[r²SCAN] monoclinic RhCuTe₄ in P2/m (remark: without LO-TO splitting): highest zone-center phonon frequency = 225 cm⁻¹
[r2SCAN+D3(BJ)] TeSe2 in C2, -1% uniaxial strain along [010] (remark: without LO-TO splitting): highest zone-center phonon frequency = 199 cm⁻¹
[r²SCAN] orthorhombic La₂NiZn in Amm2, biaxial ε∥ = +3%, (001) plane: longest distance from Ni to its first shell of neighbours = 3.257 Å, strain normal to the (001) plane = -3.936 %
[r²SCAN] rhombohedral Ti₂ZnN in R3̄m: resistivity times mean free path, ρλ (in the basal plane) = 11.39 10⁻¹⁶ Ω m², resistivity times mean free path, ρλ (along c) = 15.39 10⁻¹⁶ Ω m²
[GGA-PBEsol] tetragonal Ba₂Sr₂Zn in P4/mmm (remark: doubtful): resistivity from phonons at 300 K (in the basal plane) = 110.6 μΩ cm, resistivity from phonons at 300 K (along c) = 96.04 μΩ cm, electron-phonon coupling constant λ = 0.401, electrons' mean free path at 300 K = 3.244 nm
[WC] cubic CaCu₂In in Fm3̄m: formation energy = -0.2 eV per atom
[r²SCAN] trigonal Fe₂PdAl₃ in P3̄m1: density = 6.737 g/cm³, mean distance to the nearest neighbour = 2.463 Å, lattice constant a = 4.106 Å, lattice constant c = 5.048 Å, mean distance from Fe to its 8 nearest neighbours = 2.505 Å, mean distance from Pd to its 8 nearest neighbours = 2.547 Å
[GGA-PBEsol] monoclinic Cu₂ZnSnSe₃Te in Cm, biaxial ε∥ = -1.2%, (001) plane: lowest optical phonon at the zone centre (negative if imaginary) = 52.99 cm⁻¹
[HSE] SrMgNI in P63mc: calculated band gap = 2.6 eV
[rev-vdW-DF2] orthorhombic Y₂ZnSi in Amm2: density of states within about 0.2 eV of the Fermi level = 0.971 states/eV per atom, mean Fermi velocity = 2.283 10⁵ m/s
[HSE] orthorhombic KAlSeTe in I2₁2₁2₁, uniaxial [010] strain of +1.2%: calculated smallest direct gap = 3.362 eV, energy relative to the unstrained cell = 0.556 meV/atom, uniaxial stress, positive in tension = 0.445 GPa
[r²SCAN] monoclinic Cu₂GaBTe₂Se₂ in C2: hole mass (harmonic mean over directions) = 0.266 m_e, highest zone-centre vibration of the computed cell = 527.6 cm⁻¹, energy of mixing from Cu2GaBSe4 and Cu2GaBTe4 in the I-4 structure = 26.66 meV/atom